At the HISS level, the (110) face of Sr3YZn4 (No. 123) (film 7.9 angstroms in thickness) shows a workfunction of 3.02 eV. At the HSE06+D3(BJ) level, a 2D sheet of CuZnBi (No. 63) (1L) (remark: doubtful) shows a workfunction of 4.01 eV. At the r²SCAN level, the (100) face of BaMnPF (No. 129) (film 3.9 angstroms in thickness) (remark: doubtful) shows a workfunction of 2.77 eV. At the r²SCAN level, the (110) surface of Sc3ZnAl2 (P4/mmm) (7.0 Å film) (remark: doubtful: the cells may differ in a second way, such as a distortion that only some of them made, so their differences needn't come from the stated change) shows a workfunction of 3.98 eV. At the DFT-LDA level, the (100) face of LaIr2Ge2 (No. 129) (film 4.3 angstroms in thickness) shows a workfunction of 4.28 eV. According to r²SCAN, the (100) face of tantalum diarsenide (TaAs2) (No. 139) (film 10.2 angstroms in thickness) has a workfunction of 4.42 eV. At the HSE level, the (100) surface of Ni5Ge (C2/m) (11.0 Å film) (remark: doubtful: the run may have ended in a false, metastable or unconverged electronic or spin state) shows a workfunction of 4.09 eV. At the BEEF-vdW level, a (101) thin film of BaMgAu (approximately 12 Å thick, indexed in the ordered unit cell, with Si on the outermost Au sites) shows a workfunction of 3.65 eV. According to GGA-PBEsol, the (110) face of Y3ScIn4 (No. 123) (film 5.1 angstroms in thickness) has a workfunction of 3.51 eV. At the SCAN+rVV10 level, the (10-10) surface of Fe (P6/mmm) (4.5 Å film) shows a workfunction of 4.33 eV. When Fe (Im-3m) is measured, the work function is 4.81 eV. At the DFT-LDA level, the (010) face of Y6CSe5 (No. 12) (film 17.8 angstroms in thickness) shows a workfunction of 2.97 eV. At the r²SCAN level, the (001) surface of NbWMo2C2 (P21) (6.1 Å film) shows a workfunction of 3.92 eV. At the r²SCAN level, the (110) face of Ag2Cu7 (No. 139) (film 7.7 angstroms in thickness) shows a workfunction of 4.50 eV. According to r²SCAN, the (110) surface of Zr2N (I41/amd) (7.9 Å film) has a workfunction of 3.18 eV. According to HSE, the (001) face of ZrTa5Mo6 (No. 71) (film 6.8 angstroms in thickness) has a workfunction of 4.85 eV. At the r²SCAN level, the (10-11) surface of Cu3Si2 (R-3m) (4.6 Å film) shows a workfunction of 4.31 eV.